Calculated properties

1. C₁₀H₁₂ClN₃O (space group No. 2): r2SCAN+rVV10 shifted to the HSE06 gap absorption threshold for vertical transitions at α = 1 μm⁻¹ 4.17 eV, calculated E_onset − Eg 0.04 eV, absorption threshold for vertical transitions at α = 10 μm⁻¹ 4.24 eV, direct contribution to the absorption coefficient at 589 nm 0.00 per μm, ideal solar cell efficiency for a 0.5 μm thick absorber with direct absorption only 0.0 %